rev-vdW-DF2//r2SCAN+rVV10 gives the reaction SiCl3* → SiCl2* + Cl* (decomposition of an adsorbed fragment; the group's Cl moves to a surface Ge atom that is two bonds from its site, and its Si atom bonds to a surface Ge atom that is two bonds from its site) at the two atoms of one dimer (Ge-SiCl3 and Ge-Cl) on Ge-terminated Si(001)-(2×1), clean apart from the reaction site, with Ge as the top atomic layer (cell cross-section 2.36 nm² parallel to the surface) (remark: r2SCAN+rVV10 missed its lab check on barriers; a state with two lone dangling bonds may have a lower, spin-polarized form) a ΔE‡ of 1.18 eV and a reverse barrier of 0.64 eV.
dielectric-dependent range-separated hybrid r2SCAN gives an adatom of H on free-standing monolayer WSe2 (2H) under 4% biaxial tension a preferred charge state when the Fermi level lies at the middle of the band gap of 1 e, a highest thermodynamically stable charge state of 1 e and a minimum stable charge state of -1 e.
DD-r2SCAN predicts that S on O's site in monoclinic HfO2 in P21/c (on the O site with 3 Hf neighbours at a mean 2.08 Å, net spin 0 μB at charge +6 and 1 μB at charge +5, in a metastable form at charge +6) (remark: it has rearranged away from the named sites; the same atoms are lower as another defect; one charge is never the lowest (negative U); an unsure charge correction) has a ΔQ (+6/+5) of 5.85 amu^½ Å and a ΔR<sub>max</sub> between charge states +6 and +5 of 0.79 Å.
rev-vdW-DF2//r2SCAN+rVV10 predicts that SiMe3(NMe2) adsorbed on amorphous SiO2 with 4.1 OH per nm² (undissociated, 0.69 molecules/nm²) (remark: the same calculation in r2SCAN+rVV10 missed its lab check; one small patch, and a learned potential made the glass; the surface is metastable, as it has a lower form) has an adsorption energy (negative if bound) of -1.07 eV.
rev-vdW-DF2 predicts that HfI<sub>4</sub>/Co(0001), clean surface (undissociated, 1.19 molecules/nm²) (remark: the same calculation in r2SCAN+rVV10 missed its lab check) has an adsorption energy (negative if bound) of -4.06 eV.
B2GP-PLYP-D3(BJ)//ωB97X-D3(BJ) predicts that gas-phase negative ion formation via e⁻ + VO(OH)<sub>3</sub> → V(OH)<sub>3</sub>⁻ + O (remark: not checked against measurements) has a thermodynamic threshold (T = 0 K) of 5.90 eV.
CCSD(T)//ωB97X-D3(BJ) gives the gas-phase dissociative ionization e⁻ + NEt → H2CN + CH3⁺ + 2 e⁻ (parent molecule: ethylnitrene) (remark: not checked against measurements) a thermodynamic threshold (T = 0 K) of 10.70 eV.
ωB97X-D3(BJ) predicts that the AlH(CH<sub>3</sub>)Cl···CH<sub>3</sub>SiH<sub>2</sub>SiH<sub>3</sub> product complex formed by gas-phase ligand exchange between Al(CH<sub>3</sub>)<sub>2</sub>Cl and Si<sub>2</sub>H<sub>6</sub> (singlet state) has an entropy difference ΔS vs. free reactants (298 K, 1 bar) of -154.5 J/(mol K), an Al–Si distance for the extra bond between the two reactants of 3.11 Å, a MBO of the extra Al–Si bond between the two reactants of 0.13, an Al–H distance for the extra bond between the two reactants of 1.90 Å, a MBO of the extra Al–H bond between the two reactants of 0.23 and a Hirshfeld charge of the first reactant fragment of 0.01 e.
ωB97M-V//ωB97X-D3(BJ) predicts that the gas-phase dissociation Ta(NtBu)(NEt2)2⁺ (rearranged) → Ta(NtBu)(NEt2)⁺ (rearranged) + NEt2 (remark: not checked against measurements) has a dissociation energy D_0 of 4.14 eV.
PBE0-D4//rev-vdW-DF2 predicts that solid Cr(C8H10)(CO)3 (C8H10 has SMILES Cc1cccc(C)c1) (molecular crystal, space group P21/m, 2 formula units per primitive cell) (remark: the same calculation in rev-vdW-DF2 missed its lab check on differences between like compounds) has a static sublimation energy without vibrational contributions of 101.0 kJ mol⁻¹, a ΔH<sub>sub</sub>(298 K) of 95.0 kJ mol⁻¹ and a D4 contribution to ΔE<sub>sub</sub> (static) of 89.0 kJ mol⁻¹.
transition-state theory on ωB97M-V//r2SCAN+rVV10 predicts that the reaction Cl* + H* → HCl(g) (recombinative desorption; both atoms leave one Ge atom) with both atoms from the first of two neighbouring top atoms that aren't dimerised (GeH-Cl and SnH-H) on otherwise H-terminated Ge(001)-(2×1) (cell cross-section 2.56 nm² parallel to the surface) (remark: r2SCAN+rVV10 missed its lab check on barriers) has a log10 of the rate constant in s⁻¹ at 300 °C of -5.1, a log10 of the rate constant in s⁻¹ at 400 °C of -2.3 and a log10 of the rate constant in s⁻¹ at 500 °C of -0.2.
transition-state theory on r2SCAN-D4//PBE0-D3(BJ) gives the gas-phase reaction Rh(MeCp)(C2H4)2 + H2 → RhH(C2H4)2 + MeCpH (remark: not checked against measurements; the saddle lies below the separated products; oxidative addition wasn't searched) a log10 of the effective first-order rate constant in s⁻¹ for 100 Pa of coreactant at 200 °C of -12.2, a log10 of the effective first-order rate constant in s⁻¹ for 100 Pa of coreactant at 300 °C of -9.3 and a log10 of the effective first-order rate constant in s⁻¹ for 100 Pa of coreactant at 400 °C of -7.4.
HSE06-D3(BJ) on r2SCAN+rVV10 geometries gives a bilayer of α-In2Se3 (fourfold side up) on α-In2Se3 (fourfold side down) midway between AbBcA BaCcB and AbBcA CbAaC stacking (out-of-plane pressure of 1 GPa, stacking labeled bottom to top, anions in uppercase) (remark: not checked against measurements; a layer's own planes slip at some shifts, so it may keep its form only by symmetry; sensitive to the layer spacing, which this method didn't relax) an energy (enthalpy) relative to AbBcA BaCcB stacking of 46.09 meV per unit cell.
ωB97M-V//ωB97X-D3(BJ) predicts that the gas-phase oxidative addition Rh(C2H4)Cp + CH4 → RhH(C2H4)(CH3)Cp (remark: this method missed its lab check on transition metals' reaction enthalpies) has a ΔH<sub>rxn</sub> at 298 K of -26.0 kJ mol⁻¹, a free enthalpy of reaction Δ<sub>r</sub>G at 100 °C and 1 bar of 28.1 kJ mol⁻¹, a free enthalpy of reaction Δ<sub>r</sub>G at 200 °C and 1 bar of 42.6 kJ mol⁻¹, a free enthalpy of reaction Δ<sub>r</sub>G at 300 °C and 1 bar of 56.8 kJ mol⁻¹ and a free enthalpy of reaction Δ<sub>r</sub>G at 400 °C and 1 bar of 70.9 kJ mol⁻¹.
r2SCAN+rVV10 gives CF4 adsorbed on hydroxylated monoclinic ZrO2(-111), with 4.5 bridging OH per nm² (coverage 0.75 per nm², intact) a net Bader charge of the adsorbate of -0.03 e and a VL shift upon adsorption of -0.12 eV.
ωB97X-D3(BJ) gives gaseous Ag(O2CH) (name: (formato)silver) a zero-point energy of 0.623 eV, a harmonic wavenumber of the lowest-frequency vibration of 167 cm⁻¹ and a highest harmonic vibrational frequency of 3032 cm⁻¹.
r2SCAN predicts that the V_Cu–He complex in CuAl<sub>2</sub> in I4/mcm, No. 140 (He next to 10 Al and 3 Cu, one Al atom moved from its own site to a site of Cu, including the vacancy's formation, He taken from He gas, removed Cu referred to the pure element) (remark: not checked against measurements) has an E<sub>sol</sub> (no ZPE) of 2.83 eV and a zero-point-corrected energy of solution ΔE<sub>sol</sub> of 2.90 eV.
PBE0-D3(BJ)//ωB97X-D3(BJ) predicts that the product complex of the gas-phase reaction Hf(CH3)2Cp2 + Si(NH2)4 → Hf(NHSi(NH2)3)(CH3)2Cp + CpH (singlet; second reactant: a molecular model of an amino group; surface modeled: silicon nitride) (remark: not checked against measurements) has a ΔH_298 with respect to the isolated reactants of 18.3 kJ mol⁻¹.
PBE0-D3(BJ) predicts that gaseous Cu(acac)(vtms) (acac: acetylacetonato, vtms: vinyltrimethylsilane) has a Cu-O bond length (central atom to ligand) of 1.919 Å, a shortest center-to-ligand Cu-C distance of 1.965 Å, an upper end of the range of central Cu to ligand C distances of 1.974 Å, an IAO charge on the central Cu of 0.94 e and a QTAIM charge on the central Cu of 0.78 e.
PBEsol ΔSCF on r2SCAN+rVV10 geometries gives a surface Cu atom (bonded to 9 Cu, and to Cl of the adsorbate; level with the adsorbate-free surface's top heavy atom; one of 8 alike) beside reacted CCl4 (split into CCl2 (on Cu) and 2 × Cl (on Cu)) on adsorbate-free Cu(111) (θ = 1.14 nm⁻²) (remark: its lab check passed, but had no case like this; other products may be lower) a binding energy of the Cu 2p3/2 photoemission line (zero at the Fermi level, calibrated using one measured line) of 932.61 eV and a Cu 2p3/2 CLS relative to the substrate component of -0.20 eV.
r2SCAN gives an isolated 1.14 nm thick (110) slab of NiSi<sub>2</sub> in Fm-3m, No. 225 (6 monolayers) (remark: this method missed its lab check on elements' work functions) a Φ of 4.62 eV.
r2SCAN+rVV10 predicts that monolayer H-terminated Si(111) (one H per top Si atom) after adsorbing 3.5 HF molecules per nm² (simulation cell with a 1.15 nm² cross-section parallel to the surface) (remark: a rebuilt layer, which a real surface needn't reach; this method missed its lab check on level shifts) has an E<sub>VBM</sub> − E<sub>vac</sub> of the slab of -5.46 eV and a slab E<sub>C</sub> relative to the vacuum level of -4.05 eV.
transition-state theory on ωB97M(2)//PBE0-D3(BJ) gives the gas-phase reaction Te(NEtMe)2 + H2O → Te(NEtMe)(OH) + HNEtMe (remark: not checked against measurements; the barrier from the reactants' complex may be much higher) a log10 of the effective first-order rate constant in s⁻¹ for 100 Pa of coreactant at 200 °C of -1.8, a log10 of the effective first-order rate constant in s⁻¹ for 100 Pa of coreactant at 300 °C of -1.1 and a log10 of the effective first-order rate constant in s⁻¹ for 100 Pa of coreactant at 400 °C of -0.6.
r2SCAN+rVV10//rev-vdW-DF2 gives the dissociation of adsorbed SiH<sub>2</sub>F<sub>2</sub> into adsorbed SiHF<sub>2</sub> and H on Mo(321) (remark: the same calculation in rev-vdW-DF2 missed its lab check; it probably has a faster way to split) a reaction barrier measured from the adsorbed reactant of 0.01 eV and a transition-state level on the energy profile, with the gas-phase reactant as zero of -2.32 eV.
ωB97M-V//ωB97X-D3(BJ) gives gaseous AlH(NEtMe2) (name: (ethyldimethylamine)hydridoaluminium) an energy change on structural relaxation of the cation after vertical ionization of -0.36 eV.
r2SCAN gives hcp Ru(11-22) with a flat, clean surface (p(1×1) cell) a percentage change in the first interlayer spacing on relaxation of -13.9 %.
detailed balance with unit sticking on rev-vdW-DF2 gives I2 adsorbed on Si-terminated TaSi2(10-12) (remark: this method missed its lab check on binding energies) a lg(k<sub>des</sub>/s⁻¹) at T = 200 °C of 8.0, a lg(k<sub>des</sub>/s⁻¹) at T = 300 °C of 9.2 and a lg(k<sub>des</sub>/s⁻¹) at T = 400 °C of 10.0.
r2SCAN-D4/SMD//B3LYP-D4 gives the aqueous cleavage of the Si-O bond of Si(OH)-O at a corner of the cube Si8O12, whose other corners bear H (a cluster model of SiO2) by water (microsolvated by 3 additional waters, in pure water, associative channel) (remark: this method missed its lab check) a ΔG(separated reactants → reactant complex) at 25 °C of 8.6 kJ mol⁻¹, a free energy of the Si–O bond-forming transition state TS1 relative to the isolated reactants at 25 °C of 58.8 kJ mol⁻¹, a G<sub>rel</sub> of the intermediate (adduct, 25 °C, separated reactants as reference) of 55.3 kJ mol⁻¹, a Gibbs free energy of TS2 (Si–O bond cleavage with 4 H transfers) relative to the separated reactants at 25 °C of 86.6 kJ mol⁻¹ and a ΔG of the product complex vs. separated reactants (25 °C) of 9.7 kJ mol⁻¹.
HSE06 gives a normal Si-Si bond with added sulfur near the Si(001)/SiO<sub>2</sub> interface in model 2 (1.9 Å from interface 1 on the Si side) (remark: one site in one model) a M<sub>tot</sub> (spin) for charge state +2 of 0.00 Bohr magnetons, a minimum bond length at the S atom (S–Si bond), charge state +2 of 2.137 Å and an IAO-based partial atomic charge on S at total charge +2 of -0.23 e.
RPBE//r2SCAN+rVV10 predicts that the removal of one surface atom as GaCl3(g) on restructured clean β-Ga<sub>2</sub>O<sub>3</sub>(010) after a surface uptake of 10.2 HCl nm⁻² (simulation cell with a 1.37 nm² cross-section parallel to the surface) (remark: not checked against measurements; a rebuilt layer, which a real surface needn't reach; an upper bound) has an E<sub>removal</sub> (easiest site found, any ligands from the surface) of 0.09 eV.
PBEsol ΔSCF on r2SCAN geometries predicts that substitutional Zr on the Mg site in MgO (charge +2, atom: Mg with 6 O at 2.04 to 2.17 Å, 3.1 Å from the defect) (remark: such values missed their lab check, which had only other elements; the frozen core may make Mg's shifts 10 to 20% too large) has a Mg 2p XPS chemical shift relative to the defect-free host of 0.88 eV.
r2SCAN+rVV10//rev-vdW-DF2 gives dissociation of adsorbed NbCl<sub>3</sub> into NbCl<sub>2</sub>* and Cl* on Si-terminated NbSi<sub>2</sub>(10-12) (remark: the same calculation in rev-vdW-DF2 missed its lab check; the surface itself rearranges) a reaction barrier measured from the adsorbed reactant of 0.52 eV.